Formula, Symmetry, Case, Functional, Remark, Result
cubic NiSi2 (nickel disilicide), Fm-3m, "vacancy-mediated migration of W, substitutional on the Ni site, paired with V_Ni", r2SCAN meta-GGA, not checked against measurements; activation energies built on it missed their lab check, "3D migration barrier 3.70 eV; highest transition-state energy among the impurity hops, referenced to the ground-state impurity–vacancy complex 3.70 eV"
tetragonal TiAl3 (titanium trialuminide), I4/mmm, "vacancy-mediated migration of Bi, substitutional on the Al site, paired with V_Al", optB86b-vdW on r²SCAN geometries, not checked against measurements; an upper bound; activation energies built on it missed their lab check, "migration barrier within the (001) plane 0.88 eV; upper-bound activation energy for migration in three dimensions 1.61 eV; highest transition-state energy among the impurity hops, referenced to the ground-state impurity–vacancy complex 0.47 eV"
bromellite (beryllium monoxide), -, "diffusion of O-site S via O vacancies, path: the lowest for long-range travel within one plane, charge +2", HSE06 hybrid DFT, not checked against measurements, E_mig 2.56 eV
AlAs (aluminium arsenide), -, "Br diffusing interstitially, path: the lowest for long-range travel, charge +1", r2SCAN meta-GGA, not checked against measurements, "E_mig 1.24 eV; volume of migration, defined as +∂E_m/∂p 4.7 Å3; strain derivative of the migration barrier for biaxial strain in the (001) plane (tensile positive), minimum over orientations -70 meV/%; maximum ∂E_m/∂ε_biax over orientations, (001) plane, tensile strain positive 71 meV/%; minimum strain derivative of the migration barrier over orientations, uniaxial stress along [110] (tensile strain positive) -39 meV/%; max. dE_m/dε over orientations (uniaxial stress ∥ [110], tensile ε > 0) 35 meV/%"
TiC, Fm-3m, V migration by the interstitial mechanism, PBEsol on r²SCAN geometries, not checked against measurements, "3D migration barrier 0.80 eV; solution energy at the highest saddle point, relative to bulk V 7.74 eV"
diffusion of the pair of substitutional S and a vacancy on Si sites along the coincidence interface of tetragonal MoSi2(110) with bcc Ta(110), -, "3:7 coincidence cell, rotation angle 24.7°, Ta strained by 1.4% and -3.1%", RPBE, the same calculation in r2SCAN missed its lab check; an idealized interface, "E_m along [-111] 1.83 eV; migration energy in the plane, orthogonal to [-111] 1.83 eV; minimum migration barrier over directions, relative to the bulk value 0.78 eV; migration barrier in the easiest direction minus the bulk's, plus the segregation energy -0.52 eV"
cubic NiAl (nickel monoaluminide), Pm-3m, "vacancy-mediated migration of Bi, Bi substituting for Ni together with an Ni vacancy as the initial state, whose lowest-energy solute-vacancy complex places Bi on an Al site", RPBE on r²SCAN geometries, not checked against measurements; an upper bound; activation energies built on it missed their lab check, "3D migration barrier 2.25 eV; highest transition-state energy among the impurity hops, referenced to the ground-state impurity–vacancy complex 0.99 eV"
HfB2, P6/mmm, Cr migration by the interstitial mechanism, RPBE on r²SCAN geometries, not checked against measurements, "migration barrier within the (001) plane 1.79 eV; 3D migration barrier 1.90 eV; true interstitial energy above the ground-state configuration on a host lattice site 0.91 eV; diffusion barrier between interstitial sites, excluding paths that rest on a host atom's site 0.89 eV"
tetragonal IrO2 (iridium(IV) oxide), P42/mnm, "vacancy-mediated migration of Zn, substitutional on the Ir site, paired with V_Ir", r2SCAN meta-GGA, not checked against measurements; a structure wasn't relaxed in its final electronic state; activation energies built on it missed their lab check, "E_m along [1-10] 4.24 eV; upper bound on E_m for in-plane migration in (110) 4.83 eV; upper-bound activation energy for migration in three dimensions 5.09 eV; highest transition-state energy among the impurity hops, referenced to the ground-state impurity–vacancy complex 2.20 eV"
diffusion of the interstitial N along the coincidence interface of RuAl(110) with Ti(0001), -, "10:18 coincidence cell, rotation angle 5.3°, Ti strained by -2.2% and -4.2%", DFT (PBEsol), the same calculation in r2SCAN missed its lab check; an idealized interface; the defect probably lies lower away from the interface, "E_m along [001] 0.85 eV; E_m along [1-10] 0.85 eV; minimum migration barrier over directions, relative to the bulk value -0.95 eV; migration barrier in the easiest direction minus the bulk's, plus the segregation energy -3.42 eV"
β-carborundum, -, "diffusion of Si-site Sb via Si vacancies, path: the lowest for long-range travel, charge +1", DFT (PBEsol), not checked against measurements, "E_mig 6.41 eV; volume of migration, defined as +∂E_m/∂p 9.9 Å3; strain derivative of the migration barrier for biaxial strain in the (001) plane (tensile positive), minimum over orientations -330 meV/%; maximum ∂E_m/∂ε_biax over orientations, (001) plane, tensile strain positive 105 meV/%; minimum strain derivative of the migration barrier over orientations, uniaxial stress along [110] (tensile strain positive) -186 meV/%; max. dE_m/dε over orientations (uniaxial stress ∥ [110], tensile ε > 0) 111 meV/%"
tetragonal NbAl3 (niobium trialuminide), I4/mmm, "vacancy-mediated migration of Fe, substitutional on the Al site, paired with V_Al", RPBE on r²SCAN geometries, not checked against measurements; activation energies built on it missed their lab check, "migration barrier within the (001) plane 1.09 eV; upper-bound activation energy for migration in three dimensions 1.21 eV; highest transition-state energy among the impurity hops, referenced to the ground-state impurity–vacancy complex 1.09 eV"
diffusion of the pair of substitutional Ta and a vacancy on Ti sites along the (011) twin boundary in C54 TiSi2, -, conventional cell with a the shortest and c the longest edge, r2SCAN meta-GGA, not checked against measurements, E_m along [01-1] 4.23 eV
orthorhombic Ni2Si (dinickel silicide), Pnma, "vacancy-mediated migration of Nb, replacing nickel, paired with a nickel vacancy, b the shortest and c the longest axis", PBEsol on r²SCAN geometries, not checked against measurements; activation energies built on it missed their lab check, "E_m along [010] 1.82 eV; upper-bound activation energy for migration in three dimensions 2.01 eV; highest transition-state energy among the impurity hops, referenced to the ground-state impurity–vacancy complex 1.25 eV"
diffusion of the pair of substitutional Cl and a vacancy on Al sites along the Σ3 (112)[1-10] symmetric tilt grain boundary in L12 Al3Sc, -, -, r2SCAN meta-GGA, not checked against measurements, "E_m along [1-10] 1.98 eV; E_m along [11-1] 1.93 eV; minimum migration barrier over directions, relative to the bulk value 0.33 eV; migration barrier in the easiest direction minus the bulk's, plus the segregation energy -1.45 eV"
hexagonal VN (vanadium(III) nitride), P-6m2, Ni diffusing interstitially, optB86b-vdW on r²SCAN geometries, not checked against measurements, "E_m along [001] 2.96 eV; 3D migration barrier 2.96 eV; solution energy at the highest saddle point, relative to bulk Ni 10.27 eV"